First-principles data

| Crystal | Symmetry | System | Method | Remark | Result |
|---|---|---|---|---|---|
| B2 Zr1 | P6/mmm | Hf_Zr, rich limits set by the pure elements or spontaneous vacancies, ignoring other compounds | PBEsol on r2SCAN geometries | not checked against measurements; may not be converged with the cell's size | defect formation energy of dissolved Hf, Zr-rich chemical potentials, bulk Hf reference 0.01 eV; defect formation energy of dissolved Hf, B-rich chemical potentials, bulk Hf reference -3.23 eV |
| NiSi2 | Fm-3m | In on Si's site | PBEsol on r2SCAN geometries | not checked against measurements | dissolution energy of In with elemental bulk In and Si as reference states 0.98 eV |
| titanium interstitial in hydrogenated silicon nitride glass (SiN:H), 20 at.% hydrogen | - | charge +3, Fermi level at mid-gap, mean over cells' lowest sites | r2SCAN+rVV10 on r2SCAN geometries | not checked against measurements; the glass is a bond-switching model | heat of solution relative to bulk Ti 2.20 eV; solution energy relative to an isolated Ti atom -2.67 eV |
| Al1 Ir1 | Pm-3m | Ni_Al | optB86b-vdW on r2SCAN geometries | not checked against measurements; may not be converged with the cell's size | dissolution energy of Ni with elemental bulk Ni and Al as reference states 1.34 eV |
| TaN | P-62m | Ni on N's site, rich limits set by the pure elements or spontaneous vacancies, ignoring other compounds | RPBE on r2SCAN geometries | not checked against measurements; may not be converged with the cell's size | defect formation energy of dissolved Ni, Ta-rich chemical potentials, bulk Ni reference 3.58 eV; defect formation energy of dissolved Ni, N-rich chemical potentials, bulk Ni reference 5.54 eV |
| IrO2 | P42/mnm | Si on O's site, rich limits set by the pure elements or spontaneous vacancies, ignoring other compounds | optB86b-vdW on r2SCAN geometries | not checked against measurements | defect formation energy of dissolved Si, Ir-rich chemical potentials, bulk Si reference 2.12 eV; defect formation energy of dissolved Si, O-rich chemical potentials, bulk Si reference 3.54 eV |
| Co atom inserted into amorphous MgAl2O4 | - | charge +1, Fermi level at mid-gap, mean over cells' lowest sites | HSE06 on r2SCAN geometries | not checked against measurements; a learned potential made the glass | solution energy relative to an isolated Co atom -2.47 eV |
| Nb1 Si2 | P6222 | Pt_Si | RPBE on r2SCAN geometries | not checked against measurements | dissolution energy of Pt with elemental bulk Pt and Si as reference states 0.75 eV |
| Al1 Ru1 | Pm-3m | Nb_Ru | r²SCAN | not checked against measurements | dissolution energy of Nb with elemental bulk Nb and Ru as reference states 0.57 eV |
| Mo2C | Pbcn | interstitial Rh | optB86b-vdW on r2SCAN geometries | not checked against measurements | dissolution energy of Rh, referenced to bulk Rh 4.81 eV |
| interstitial Sr atom in porous organosilicate glass (SiCOH) with two methyls per three Si atoms | - | charge +2, Fermi level at mid-gap, mean over cells' lowest sites | HSE06 on r2SCAN geometries | not checked against measurements; the glass is a bond-switching model | solution energy relative to an isolated Sr atom -3.10 eV |
| extra La atom in borosilicate glass with four B to 15 Si | - | charge +3, Fermi level at mid-gap, mean over cells' lowest sites | PBEsol on r2SCAN geometries | not checked against measurements; the glass is a bond-switching model | heat of solution relative to bulk La 0.93 eV; solution energy relative to an isolated La atom -3.81 eV |
| an extra Mn atom in amorphous InGaZnO4 | - | charge +3, Fermi level at mid-gap, mean over cells' lowest sites | PBEsol on r2SCAN geometries | not checked against measurements; a learned potential made the glass | heat of solution relative to bulk Mn -3.39 eV; solution energy relative to an isolated Mn atom -7.94 eV |
| an extra Na atom in amorphous Ta4N | - | relaxed from the largest voids, mean over sites | RPBE on r2SCAN geometries | not checked against measurements; a learned potential made the glass | heat of solution relative to bulk Na 2.62 eV |
| GeS2 with an amorphous structure | - | one Kr atom, at one cell's lowest site, centred 3.7 Å from the nearest atom of the undisturbed glass, closest contact Kr to S 3.71 Å | PBE0-D3(BJ) on r2SCAN+rVV10 geometries | not checked against measurements; a learned potential made the glass | solution energy E_sol (gas-phase reference, negative = bound) -0.34 eV |
| Ti | P63/mmc | Li_i | RPBE on r2SCAN geometries | not checked against measurements | dissolution energy of Li, referenced to bulk Li 2.73 eV |